When the reaction Hacac* → acac* + H* on Al/Cu-terminated η2-CuAl(001) (axes b < c < a) (Hacac: acetylacetone (enol), acac: acetylacetonate) is calculated with r²SCAN+rVV10//rev-vdW-DF2 (remark: the same calculation in rev-vdW-DF2 missed its lab check; the surface itself rearranges), the activation barrier from the adsorbed reactant is 0.90 eV and the energy of the transition state relative to the gas-phase reactant is -1.66 eV.

When CH₃OH* → CH₂OH* + H* on the Mo/Si-terminated (110) surface of tetragonal MoSi₂ is calculated with optB88-vdW//rev-vdW-DF2 (remark: the same calculation in rev-vdW-DF2 missed its lab check; the barrier may be too low, as DFT didn't follow the whole path), the activation barrier from the adsorbed reactant is 1.36 eV and the energy of the transition state relative to the gas-phase reactant is 0.46 eV.

We ran r²SCAN+rVV10//rev-vdW-DF2 on the reaction Ru(EtCp)(dmpd)* → Ru(dmpd)* + (EtCp)* on Ru(10-15) precovered with 5.9 NH per nm² (1.69 nm² cell, dmpd: 2,4-dimethylpentadienyl) (remark: the same calculation in rev-vdW-DF2 missed its lab check on clean surfaces' barriers; the layer rearranges into a higher form than its reference, and a lower one may exist; the barrier may be far too high, as the path may not begin at the reactant's lowest pose; the saddle has no imaginary mode on a rigid slab; the search may have missed a lower arrangement of the layer) and found that its activation barrier from the adsorbed reactant is 0.41 eV.

We ran rev-vdW-DF2 on the elementary step RuH₂(PF₃)₄* ⟶ RuH₂(PF₃)₃* + PF₃* on RuAl(100) (Al termination) precovered with 4.3 C₂H₅/nm² (A = 1.61 nm²) (remark: this method missed its lab check on clean surfaces' barriers; an adsorbed state may be short-lived; only a state on top of the layer, and a chemisorbed one may have been missed; the barrier may be too high, as the path starts above the reactants' lowest state) and found that its activation barrier from the adsorbed reactant is 1.51 eV.

We ran r²SCAN+rVV10//rev-vdW-DF2 on the reaction CHCCCO* → CHCC* + CO* on Ir(100) (remark: the same calculation in rev-vdW-DF2 missed its lab check) and found that its activation barrier from the adsorbed reactant is 0.45 eV.

We ran r²SCAN+rVV10//rev-vdW-DF2 on the reaction MoCp(CO)2(NO)* → MoCp(CO)2* + NO* on Mo(111) (remark: the same calculation in rev-vdW-DF2 missed its lab check; an adsorbate's ring lies on the surface, and has nearly left its metal; it probably has a faster way to split) and found that its activation barrier from the adsorbed reactant is 0.16 eV.

When HCOOH(ads) → COOH(ads) + H(ads) on Rh(111) at a CH₂CHCH₂ precoverage of 3.0 nm⁻² (A = 1.01 nm²) is calculated with r²SCAN+rVV10//rev-vdW-DF2 (remark: the same calculation in rev-vdW-DF2 missed its lab check on clean surfaces' barriers; the slab's lower magnetic state isn't used), the activation barrier from the adsorbed reactant is 0.27 eV.

We ran rev-vdW-DF2 on *CH₃CHCH → *CH₃CCH + *H on Mo₅Si₃(110) (Si-terminated) (remark: this method missed its lab check) and found that its activation barrier from the adsorbed reactant is 0.62 eV.

We ran optB88-vdW//rev-vdW-DF2 on the splitting of H₂* into 2 H* on NiAl(110) terminated by both Al and Ni, with H precoverage of 14.9 per nm² (A = 0.94 nm²) (remark: the same calculation in rev-vdW-DF2 missed its lab check on clean surfaces' barriers; DFT didn't follow the whole path) and found that its activation barrier from the adsorbed reactant is 0.43 eV and its energy of the transition state relative to the gas-phase reactant is 0.33 eV.

When the reaction CH3C(CH2)CH2* → tmm* + H* on Al-terminated Ni2Al3(10-11) (tmm: trimethylenemethane) is calculated with rev-vdW-DF2 (remark: this method missed its lab check), the activation barrier from the adsorbed reactant is 0.91 eV.

We ran RPBE//rev-vdW-DF2 on the decomposition of chemisorbed or physisorbed CCHN to surface-bound CHC and N on Co/Si-terminated CoSi₂(110) and found that its activation barrier from the adsorbed reactant is 1.17 eV.